Computed values

Crystal	Symmetry	Method	Elastic constant C12 [GPa]	Elastic constant C44 [GPa]	Largest spin moment on one atom [μB]	observed
Ni	Fm-3m	DFT (LDA)	212.3	154.8	0.593	C12 = 147.3 GPa (single crystal, 293 K, adiabatic), C44 = 124.7 GPa (cubic, single crystal, 298 K), ordered moment = 0.6 μB (fcc, for Ni, 0 K, neutron diffraction)